Calculated properties

When Sc₂Ru₂C₃ (space group C2/m) is calculated with r2SCAN meta-GGA, the field gradient Vzz (Sc) is 1.93 ×10²¹ V/m², the field gradient's asymmetry (Sc) is 0.32, the quadrupole coupling size (Sc) is 10.3 MHz, the highest NQR line (Sc) is 2.18 MHz, the field gradient Vzz (Ru) is -5.74 ×10²¹ V/m² and the field gradient's asymmetry (Ru) is 0.87.
We ran r2SCAN+rVV10 on C₁₄H₁₀O₄Sn (space group P-1) and found that its distance to the next valence band is 0.01 eV.
We ran r2SCAN meta-GGA on Y₆IrS₅ (space group C2/m) and found that its shear modulus is 49.4 GPa, its Young's modulus is 123 GPa, its Poisson ratio is 0.24, its density is 5.56 g/cm³, its hydrostatic bulk modulus is 78.2 GPa and its universal anisotropy index is 0.34.
We ran r2SCAN+U+rVV10 on CdNiCl₄ (space group C2/m) and found that its calculated band gap is 3.4 eV.